First-principles data

Crystal  Space group  Case  Method  Result
half-Heusler ScNiSb  -  at 300 K  r2SCAN  cubic forces at classical thermal displacements percent of harmonic 14; four phonon percent of heat carrying phonons scattering 4; tunnelling percent of conductivity 0.00
Cs₂NaAsO₄  No. 11  conduction electrons  r²SCAN + spin-orbit coupling  Seebeck coefficient at 600 K (doping 1e+18 per cm³) -471 μV/K; Seebeck coefficient at 600 K (doping 1e+19 per cm³) -276 μV/K; Seebeck coefficient at 600 K (doping 1e+20 per cm³) -109 μV/K